Computed values

## scandium indium tin fluoride ScInSnF6 [P3], 2D sheet, thickness 1 layer
rVV10 results
E_f: -2.90 eV atom⁻¹

## TiPtNiZn intermetallic [I-4m2]
WC results
remark: doubtful: it includes the strain energy of another functional's geometry
E_f: -0.64 eV atom⁻¹

## Ti5Mn4Cu intermetallic [P4/mmm]
GGA-PBEsol results
E_f: -0.26 eV atom⁻¹

## scandium bismuth selenide Sc2BiSe [R-3m]
r2SCAN+D3(BJ) results
remark: doubtful: it includes the strain energy of another functional's geometry
E_f: -1.34 eV atom⁻¹

## gadolinium silver silicide GdAgSi [P-62m]
HSE06 results
remark: doubtful: it includes the strain energy of another functional's geometry
E_f: -0.59 eV atom⁻¹

## SrCaSi2N2 [P21/m]
LDA results
remark: doubtful: it includes the strain energy of another functional's geometry
E_f: -1.01 eV atom⁻¹

## Ta3NbNi4 [I4mm]
r²SCAN results
E_f: -0.21 eV atom⁻¹

## strontium calcium gold nitride SrCaAuN [Cmcm]
GGA-PBEsol results
E_f: -0.77 eV atom⁻¹

## yttrium selenide Y2Se3 [C2/c]
SevenNet-0+D3(BJ) (machine-learned potential) results
E_f: -1.90 eV atom⁻¹

## Ba2N2F [C2/c]
HSE06 results
remark: doubtful: it includes the strain energy of another functional's geometry
E_f: -1.55 eV atom⁻¹

## barium calcium magnesium germanide Ba4Ca3MgGe4 [Pm]
r²SCAN results
E_f: -0.68 eV atom⁻¹

## zinc cadmium mercury telluride Zn3Cd2HgTe6 [Cm]
r²SCAN results
E_f: -0.48 eV atom⁻¹

## Cs3H2F [I4/mmm]
LDA results
remark: doubtful: it includes the strain energy of another functional's geometry
E_f: -1.12 eV atom⁻¹

## BiAlB2O6 [C2]
GGA-PBEsol results
E_f: -2.35 eV atom⁻¹

## SrPtZn intermetallic [P-6m2]
optB88-vdW results
remark: doubtful: it includes the strain energy of another functional's geometry
E_f: -0.78 eV atom⁻¹

## MgAgGaSe3 [Cm]
LDA results
E_f: -0.65 eV atom⁻¹

## MnSc2FeO6 [R-3]
GGA-PBEsol results
remark: not the ground state
E_f: -2.49 eV atom⁻¹

## barium gallium oxide BaGa4O7 [Pmn21]
GGA-PBEsol results
E_f: -2.11 eV atom⁻¹

## nickel tin antimonide NiSnSb2 [P3m1]
mBEEF results
remark: doubtful: it includes the strain energy of another functional's geometry
E_f: 0.08 eV atom⁻¹

## calcium zinc germanide CaZnGe [P-62m]
r2SCAN+SOC results
E_f: -0.55 eV atom⁻¹

## radium palladium oxide RaPdO2 [Cmcm]
r2SCAN+rVV10 results
E_f: -1.76 eV atom⁻¹

## BaCu3In intermetallic [I4mm]
PET-OMat-S (machine-learned potential) results
E_f: -0.04 eV atom⁻¹

## orthorhombic LaGaO3
r²SCAN results
E_f: -2.97 eV atom⁻¹

## La2Zn2AsSbO2 [P4mm]
LDA results
remark: doubtful: it includes the strain energy of another functional's geometry
E_f: -1.89 eV atom⁻¹